According to HSE06 ΔSCF on r²SCAN geometries, an O atom (neighbours Ga at 1.79 Å (which has 4 O), In at 2.08 Å (5 O), In at 2.17 Å (6 O); 2.7 Å from the defect) at an O vacancy holding one H (charge +1; as H on metal; the missing O was bonded to 2 In and 1 Ga; nearest metals In at 2.0 Å, In at 2.2 Å, Ga at 2.9 Å, In at 3.3 Å and In at 3.9 Å) in non-crystalline In–Ga–Zn oxide with [In]:[Ga]:[Zn] = 4:1:1 (remark: not checked against measurements; a learned potential made the glass; includes a lasting rearrangement of the glass; without the cell's charged background, about 0.2 eV higher per unit of positive charge) has an O 1s core-level shift (CLS) from the mean O binding energy in the pristine film of 0.26 eV. According to r²SCAN on r²SCAN+rVV10 geometries, the reaction Si-CH3 + H2 → Si-H + CH4 of one molecule with one Si-CH3 bond in a-SiC:H with 42 at.% H (modeled as Si40C44H60) (typical-bond average, N = 3) (remark: the same calculation in r2SCAN+rVV10 missed its lab check on reaction energies; the glass is a bond-switching model) has a reaction energy E_rxn (w.r.t. the isolated molecule and bare glass, by-product outgassed, negative if downhill) of -0.40 eV. At the rev-vdW-DF2 level, splitting of chemisorbed SiClF into adsorbed SiF and a chlorine adatom on Si-terminated TaSi2(10-12) (remark: this method missed its lab check; the saddle is mainly another motion than the bond's breaking) shows an activation barrier relative to the adsorbed reactant of 0.29 eV. According to RPBE, fcc Rh Σ3(111)[1-10] symmetrical tilt grain boundary with C solute (one segregated atom for every 0.75 nm² of boundary) (remark: only its sign in r2SCAN was checked against measurements) has a Δ(2γ_int) per solute atom in the Rice-Wang model, solute at its most stable site on either fracture surface (negative = embrittling) of -0.63 eV. According to transition-state theory on PBEsol with r²SCAN+rVV10's prefactor, a single Pd adatom on a (1×1) Pd monolayer on W(110) (remark: not checked against measurements; the added element's arrangement is assumed) has a hopping rate per path in the easiest direction at 25 °C of 2.4e+06 s⁻¹, a hopping rate per path in the easiest direction at 100 °C of 3.5e+07 s⁻¹, a hopping rate per path in the easiest direction at 250 °C of 7.6e+08 s⁻¹ and a hopping rate per path in the easiest direction at 400 °C of 4.2e+09 s⁻¹. According to r²SCAN+rVV10, the etch step (*O)3Si(OH) + H2O(g) → (*O)2Si(OH)2 + *OH (H2O breaking the Si-O back bond) on hydroxylated α-cristobalite SiO2(101) surface with a single-silanol density of 4.9 OH/nm² (1.63 nm² surface cell) (remark: this method missed its lab check on barriers) has a forward activation barrier starting from the adsorbed reactant of 1.67 eV, a transition-state energy vs. reactants at infinite separation of 0.95 eV and a reverse barrier of 0.65 eV. At the r²SCAN+rVV10 level, the Wulff shape of antipolar orthorhombic (Pbca) HfO2 (long axis a, with water at a chemical potential of -1.5 eV from a free molecule's energy at 0 K, built from the faces (001), (010), (011), (100), (201), (210), (211)) (remark: not checked against measurements) shows an area share of the (211) faces of 63 %, an area share of the (100) faces of 9 %, an area share of the (001) faces of 5 %, an area share of the (010) faces of 13 %, an area share of the (011) faces of 10 % and an area share of the (201) faces of 0.0 %. At the rev-vdW-DF2 on r²SCAN+rVV10 geometries level, one Ne atom in Si2N2O in the amorphous state (site of lowest insertion energy in one supercell, nearest atom of the unperturbed glass 2.73 Å from its center, tightest contact Ne–N 2.76 Å) (remark: not checked against measurements; a learned potential made the glass) shows a solution energy (relative to the free gas, negative if bound) of 0.01 eV. At the RPBE//rev-vdW-DF2 level, the reaction Mo((CH3)3CN)(N(CH3)2)* → Mo((CH3)3CN)* + N(CH3)2* on Mo(321) (remark: this method puts whole depositions too far uphill; a ligand is bound by another atom than usual) shows a reaction energy with each species adsorbed separately of -0.75 eV. According to r²SCAN+rVV10//rev-vdW-DF2, the reaction Ti(CH3CH(CH3)O)3(CH3C(CH3)O)* → Ti(CH3CH(CH3)O)3* + CH3C(CH3)O* on Al-terminated Al3Ti(110) (remark: this method puts whole depositions too far uphill) has a reaction energy with each species adsorbed separately of 0.67 eV. According to RPBE//r²SCAN+rVV10, the etch step (*N)2(*NH)TiF + HF(g) + H2O(g) → (*N)2TiF2···*NH2 + H2O(g) (HF adding across the Ti-N back bond (to *NH), with H2O as the proton's relay; Ti in place of the reacting Si atom) on β-Si3N4(0001) with 6.0 NH2 and 6.0 NH per nm² (1.50 nm² cell) (remark: r2SCAN+rVV10 missed its lab check on barriers; a lower path may exist) has an E(TS) − E(adsorbed reactants) of 1.29 eV, a relative TS energy (separated reactants = 0) of 0.56 eV and a reverse activation barrier with respect to the adsorbed final state of 0.46 eV. At the PBEsol on HSE06 geometries level, the N_Ga defect in wurtzite GaN (charge -1, spin 1/2, about Cs symmetry, nucleus: Ga with 4 N at 1.91 to 1.98 Å, 3.0 Å from the atom with the most spin, mean of 2 alike) (remark: the isotropic part lacks core polarization) shows a ⁶⁹Ga isotropic hyperfine coupling of 73.9 MHz and an axial hyperfine coupling constant b of ⁶⁹Ga (with A∥ = a + 2b) of 4.75 MHz.